Simulation summary

According to GGA-PBEsol, Si at the Cu position (Si<sub>Cu</sub>) in B2 PdCu (6.25% Si) has a density of states N(E) averaged over approximately E<sub>F</sub> ± 0.4 eV of 0.643 states/eV per atom. According to r²SCAN, Al at the Cd position (Al<sub>Cd</sub>) (site 2 of 2) in ordered Cd<sub>0.6</sub>Hg<sub>0.4</sub>S<sub>0.8</sub>Se<sub>0.2</sub> [F222] (1 in 9) has a calculated maximum gap around the Fermi energy of 0.449 eV and a calculated energy gap between occupied and unoccupied states of 0.000 eV. According to LDA, a (110)-oriented surface of Bi2 In3 Sr2 [C2/m] (9.5 Å film) has an electron work function of 3.1 eV. At the r2SCAN+D3(BJ) level, a 2D sheet of Cl4 Li1 Tl1 [C2/m] (2 layers) shows an IP of 8.4 eV. According to r²SCAN, a neutral vacant Ge site (Va<sub>Ge</sub>) (7-fold site) in Ge7 Ru3 [Im-3m] (40-atom cell) has an average outward movement of the atoms coordinating the defect site of 0.020 angstrom and a maximum host-atom displacement of 0.322 angstrom. At the GGA-PBEsol level, a (11-20)-oriented surface of C1 Ge3 Si6 [R3m] (5.6 Å film) shows an average distance from each atom to its closest neighbor of 2.241 angstrom, a geometric slab thickness excluding atomic radii of 4.723 angstrom and a shortest interatomic distance of 1.603 angstrom. At the LDA level, the (010) surface of HgZnSSe [Pm] (14.1 Å film) (remark: doubtful: it includes the strain energy of another functional's geometry) shows a surface energy of 0.4 J/m². At the r²SCAN level, a (11-20)-oriented surface of C1 Hf2 Zn1 [R-3m] (9.7 Å film) shows a density of states N(E) averaged over approximately E<sub>F</sub> ± 0.2 eV of 0.601 states/eV per atom. According to r2SCAN+SOC, In at the Bi position (In<sub>Bi</sub>) in Ba3 Bi1 O1 [Pm-3m] (1 in 8) (remark: doubtful) has a substitution energy of 0.7 eV. According to PET-OMat-S (machine-learned potential), a neutral vacant Au site (Va<sub>Au</sub>) (next to 3 Au, 2 Mg and 7 Pd) in Au5 Mg2 Pd5 [C2/m] (36-atom cell, from the pure elements) has a formation energy of 1.3 eV. According to r²SCAN, Al at the Zn position (Al<sub>Zn</sub>) (next to 4 Au and 4 Rh) in Au1 Rh3 Zn4 [Pmmm] (1 in 16) has a unit-cell edge length a of 3.112 angstrom, a unit-cell edge length b of 4.212 angstrom, a lattice parameter c of 8.409 angstrom, a mean dopant–neighbour distance over the 8 closest atoms of 2.580 angstrom and a volumetric strain based on volume per atom of 0.072 %. At the r²SCAN level, Si at the Ga position (Si<sub>Ga</sub>) (site 3 of 3) in ordered In<sub>0.5</sub>Ga<sub>0.5</sub>P [P-4m2] (1 in 8) shows a unit-cell edge length a of 4.024 angstrom, a lattice parameter c of 22.53 angstrom, a mean dopant–neighbour distance over the 4 closest atoms of 2.299 angstrom and a volumetric strain based on volume per atom of -0.475 %. At the GGA-PBEsol level, Sb substituting for Ge in SnGe2SiO8 [P2/m] (1 in 8) shows a calculated maximum gap around the Fermi energy of 1.343 eV and a calculated energy gap between occupied and unoccupied states of 0.000 eV. At the MACE-MPA-0 (machine-learned potential) level, Ag2 Mg1 Se4 Sn1 [I-42m] shows an E<sub>form</sub> of -0.5 eV atom⁻¹. According to HSE, a (11-20)-oriented surface of ordered Hf<sub>0.5</sub>Zr<sub>0.5</sub>Sb<sub>0.5</sub>As<sub>0.5</sub> [P-6m2] (3.9 Å film) has an electron work function of 4.6 eV. At the HSE06+D3 level, a 2D sheet of In1 Se3 Sn1 [P-31m] (2 layers) shows a calculated bandgap energy of 1.3 eV. At the HSEsol level, a neutral vacant Pd site (Va<sub>Pd</sub>) (site 2 of 3) in Ge4 Ni1 Pd3 [Pm] (32-atom cell) shows a density of states N(E) averaged over approximately E<sub>F</sub> ± 0.4 eV of 0.240 states/eV per atom. At the r²SCAN level, Ag1 Sr1 Te3 V1 [P2<sub>1</sub>/m] shows a unit-cell edge length a of 8.315 angstrom, a unit-cell edge length b of 4.268 angstrom and a lattice parameter c of 9.854 angstrom. According to PET-MAD-S 1.6 (machine-learned potential), HfZr3Pd2 [P4mm] has a modulus of rigidity (Hill average) of 32.83 GPa, a VRH Young's modulus of 89.06 GPa, a C<sub>11</sub> of 139.6 GPa, a C<sub>12</sub> of 86.33 GPa, a C<sub>13</sub> of 94.93 GPa and a C<sub>33</sub> of 107.4 GPa. At the r2SCANh level, rhombohedral KNbO<sub>3</sub> shows a calculated maximum gap around the Fermi energy of 3.519 eV and a calculated energy gap between occupied and unoccupied states of 3.519 eV. At the r²SCAN level, Ru4Al5Ge [Cmmm] shows a density of states N(E) averaged over approximately E<sub>F</sub> ± 0.4 eV of 0.194 states/eV per atom and a ΔE<sub>mix</sub> vs. I4/mmm Ru<sub>2</sub>Al<sub>3</sub> and I4/mmm Ru<sub>2</sub>Ge<sub>3</sub> of -16.97 meV per atom. According to HSE, a (100)-oriented surface of Au3 Ga2 Y1 [C2/m] (15.2 Å film) (remark: doubtful: it includes the strain energy of another functional's geometry) has a surface energy of 1.1 J/m². According to r²SCAN, As2 La2 Rh1 [P6<sub>3</sub>/mmc] has a unit-cell edge length a of 4.289 angstrom, a lattice parameter c of 15.74 angstrom, a D<sub>calc</sub> of 7.028 g cm⁻³, an average distance from each atom to its closest neighbor of 2.840 angstrom and a shortest interatomic distance of 2.476 angstrom. According to PET-OMat-S (machine-learned potential), ordered Ba<sub>0.75</sub>Sr<sub>0.25</sub>MgAg [Amm2] has a mean atomic volume of 31 Å³ per atom.